Simulation summary

Crystal, System, Theory, Remark, "Change in vacuum level on surface modification, aligned to the potential in the slab interior [eV]"
initially clean a-HfO2 after O → 2 F exchange at 7.5 O sites per nm², simulation cell with a 1.20 nm² cross-section parallel to the surface, HSE06//r2SCAN+rVV10, "a rebuilt layer, which a real surface needn't reach; one patch of a glass that a learned potential made; the slab may be too thin", 1.74
"initially bare MgO(100), after replacing 5.7 O per nm² by 2 Cl each", 1.41 nm² cell, HSE06//r2SCAN+rVV10, "a rebuilt layer, which a real surface needn't reach", 2.02
"Br-covered Si(100) at 1.7 Br atoms/nm², starting from the clean p(2×2) buckled-dimer surface", simulation cell with a 1.18 nm² cross-section parallel to the surface, HSE06//r2SCAN+rVV10, r2SCAN+rVV10 missed its lab check on level shifts, 0.23
initially bare anatase TiO2(101) surface at an adsorbed HCl coverage of 2.6 nm⁻², simulation cell with a 1.16 nm² cross-section parallel to the surface, rev-vdW-DF2//r2SCAN+rVV10, -, 0.51
"initially bare Ge(100), with buckled dimers (p(2×2)), after adsorbing 4.7 HF per nm²", 1.28 nm² cell, HSE06//r2SCAN+rVV10, "a rebuilt layer, which a real surface needn't reach; r2SCAN+rVV10 missed its lab check on level shifts", 0.56
β-Si3N4(10-10) with 4.5 × 10¹⁴ Cl atoms/cm² adsorbed on the previously clean surface, simulation cell with a 1.32 nm² cross-section parallel to the surface, rev-vdW-DF2//r2SCAN+rVV10, "a rebuilt layer, which a real surface needn't reach", 0.16
HF/GaN(10-10) (6.1 molecules nm⁻² adsorbed on the clean surface), simulation cell with a 0.99 nm² cross-section parallel to the surface, RPBE//r2SCAN+rVV10, -, 1.93
"hydroxylated α-cristobalite SiO2(101) with 4.9 single silanols per nm², after adsorption of 2.5 HF per nm²", simulation cell with a 1.63 nm² cross-section parallel to the surface, HSE06//r2SCAN+rVV10, -, 0.55
clean rutile SnO2(110) surface after O → 2 Cl exchange at 2.3 O sites per nm², simulation cell with a 1.29 nm² cross-section parallel to the surface, RPBE//r2SCAN+rVV10, sensitive to the slab's thickness, 0.44
"initially bare Si0.5Ge0.5(100), with buckled dimers (p(2×2)), after adsorbing 9.8 F per nm²", simulation cell with a 1.23 nm² cross-section parallel to the surface, rev-vdW-DF2//r2SCAN+rVV10, "a rebuilt layer, which a real surface needn't reach; one random arrangement of the alloy; r2SCAN+rVV10 missed its lab check on level shifts", 0.96
rearranged bare (010)-oriented beta-Ga2O3 surface that has adsorbed 5.1 × 10¹⁴ HF molecules/cm², simulation cell with a 1.37 nm² cross-section parallel to the surface, r2SCAN+rVV10, "a rebuilt layer, which a real surface needn't reach", -0.09
"4H-SiC(0001), with one H on each top Si atom, after adsorbing 1.0 HF per nm²", 0.98 nm² cell, HSE06//r2SCAN+rVV10, "a rebuilt layer, which a real surface needn't reach; on the hexagonally stacked one of this polytype's two terraces; r2SCAN+rVV10 missed its lab check on level shifts", 0.12